Calculated properties

formula  symmetry  system  functional  result  lab value
tin(IV) oxide  Pbca, No. 61  -  GGA-PBEsol  ΔH$_f$ -1.68 eV atom⁻¹  SnO2 (rutile, P42/mnm): formation enthalpy = -138.8 kcal/mol
D022 niobium trialuminide (100) surface  -  5.7 Å film  optB88-vdW  WF 4.56 eV  -
molybdenum cobalt boride MoCo$_2$B$_4$  Immm, No. 71  (001) facet, 18.5 Å film  GGA-PBEsol  WF 5.14 eV  -
Pd$_2$Ni$_3$ intermetallic  C2/m, No. 12  (001) facet, 10.9 Å film  r²SCAN  theoretical energy band gap 0.00 eV  -
LiO4I  I41/a  sheet, 2 layers  HSE06@PBE  theoretical energy band gap 4.01 eV  -
gallium monophosphide  -  -  PET-MAD-S 1.6 (machine-learned potential)  bulk modulus B$_0$ 78 GPa  bulk modulus = 89 GPa (cubic)
lutetium calcium sulfide Lu$_2$CaS$_4$  I4$_1$/amd, No. 141  indium on the calcium site, 1 in 4  GGA-PBE  substitution energy 3.50 eV  -
magnesium zinc oxide MgZnO$_2$  P3m1, No. 156  (11$\bar{2}$0) facet, 8.2 Å film  r²SCAN  ionisation energy 5.87 eV  -
enargite-type copper selenophosphate  -  neutral phosphorus vacancy, 32-atom cell  r²SCAN  theoretical electronic gap between occupied and empty levels 0.000 eV  -
Be$_6$Te$_5$S  Cm, No. 8  -  PET-MAD-S 1.6 (machine-learned potential)  transverse acoustic velocity v$_T$ in polycrystalline form 3.005 km/s; Debye characteristic temperature from elastic data 358.0 K  -
thortveitite-type magnesium diarsenate  -  -  GGA-PBE  ΔH$_f$ -1.85 eV atom⁻¹  -
2H-carborundum  -  -  HSE06@PBE  theoretical energy band gap 3.22 eV  band gap = 3.2 eV (2H)